At the HSE06 on r2SCAN geometries level, As vacancy at the Ga-type core of the pure-edge Lomer dislocation in GaAs (space group F-43m) (Burgers vector 1/2⟨110⟩, line along ⟨110⟩, glide plane (001), core structure: 5/7 ring, one defect per 16.0 Å of line) (remark: the same calculation in r2SCAN missed its lab check in Si; may be much too strong, as the cell's other dislocations add to the shear; includes the potential of a charged line, which depends on the cell; the crystal between the cell's cores is strongly sheared) shows a segregation energy to the dislocation for charge state +1, sign chosen so that positive means attraction of 2.32 eV.
At the HSE06 on r2SCAN geometries level, Ga on Si's site at the C core of the Frank partial of vacancy type in SiC (space group P63mc) (4H polytype, Burgers vector 1/4[0001], line along ⟨11-20⟩, fault plane (0001), lowest core structure found, one defect per 12.3 Å of line) (remark: the same calculation in r2SCAN missed its lab check in Si; the clean core has a lower form, which was corrected for) shows a segregation energy to the dislocation for charge state -1, sign chosen so that positive means attraction of 0.87 eV and a segregation energy to the dislocation for charge state 0, sign chosen so that positive means attraction of 2.14 eV.
At the r²SCAN level, Ta on Si's site at the perfect screw dislocation in Si (space group Fd-3m) (Burgers vector 1/2⟨110⟩, line along ⟨110⟩, core structure: glide set, reconstructed with a double period, one defect per 15.4 Å of line) (remark: this method missed its lab check) shows a segregation energy to the dislocation for charge state 0, sign chosen so that positive means attraction of 1.58 eV, a segregation energy to the dislocation for charge state +1, sign chosen so that positive means attraction of 1.53 eV and a segregation energy to the dislocation for charge state -1, sign chosen so that positive means attraction of 1.57 eV.
At the HSE06 on r2SCAN geometries level, O on As's site at the Al core of the 30° Shockley partial in AlAs (space group F-43m) (Burgers vector 1/6⟨112⟩, line along ⟨110⟩, glide plane (111), core structure: glide set, with its core atoms paired along the line, one defect per 16.1 Å of line) (remark: the same calculation in r2SCAN missed its lab check in Si; includes the potential of a charged line, which depends on the cell) shows an E<sub>b</sub> to the dislocation (E<sub>b</sub> > 0 attractive), E<sub>F</sub> − E<sub>VBM</sub> = 0.86 eV of 1.11 eV and an E<sub>b</sub> to the dislocation (E<sub>b</sub> > 0 attractive), E<sub>F</sub> − E<sub>VBM</sub> = 1.83 eV of 1.03 eV.